Compound, Symmetry, System, Functional, B_0 [GPa], lab value
altaite (PbTe), -, -, PET-OMAD-S (machine-learned potential), 40, "bulk modulus = 39.76 GPa (NaCl-type, 298 K, adiabatic)"
tetragonal GeSi₇, I-42m, -, LDA, 90, -
In2GaAlS6, P-6m2, -, PBE, 74, -
tetragonal Ti₂CTe₂, I4/mmm, -, LDA, 58, -
hexagonal TaMnSi, P-62m, -, PET-OMat-S (machine-learned potential), 185, -
tetragonal Sr₃Hf₂TaO₉, P4/mmm, -, MACE-MPA-0 (machine-learned potential), 167, -
trigonal GaAlNP, P3m1, -, PBEsol, 110, -
Al3PAs2, Imm2, -, PBEsol, 77, -
trigonal SrGaGeH, P3m1, -, PBE, 45, -
rock-salt TaC, -, -, AM05, 351, bulk modulus = 330 GPa
trigonal Cd₂Bi₂Te₅, P-3m1, -, LDA, 30, -
rock-salt InN, Fm-3m, on the lattice of ScN, MACE-MPA-0 (machine-learned potential), 321, "InN (rock-salt, Fm-3m): bulk modulus = 163 GPa (high-pressure phase, zero-pressure value, energy-dispersive XRD)"
monoclinic ZrTi₂PdSi₄, Pm, -, PET-OMat-S (machine-learned potential), 122, -
trigonal Ga₄TeSe₂S, P3m1, -, PBE+D3(BJ), 31, -
SrAlSiH, P3m1, -, PET-OMAD-S (machine-learned potential), 52, -
trigonal SrGe₂Si₂, P-3m1, -, r2SCAN, 52, -
tetragonal Ga₂AsSb, P-4m2, on the lattice of In2AsSb, vdW-DF-cx, 18, -
rhombohedral ZnCl₂, R-3m, -, LDA, 29, ZnCl2 (distorted CdI2 type): bulk modulus = 45 GPa (high-pressure form)
rhombohedral Li₄Rh₂HgSi, R3m, -, PET-OMAD-S (machine-learned potential), 89, -
trigonal Ga₄TeSeS₂, P3m1, -, r2SCAN+D3(BJ), 31, -
Ge9Si, I-4m2, -, PBE+D3(BJ), 63, -
trigonal Cu₂GaScO₄, P-3m1, -, r2SCAN, 159, -
orthorhombic FeAsI, Pmn2₁, -, PBEsol+U, 85, -
cubic PtSe, Fm-3m, on the lattice of PdSe, PET-OMAD-S (machine-learned potential), 151, -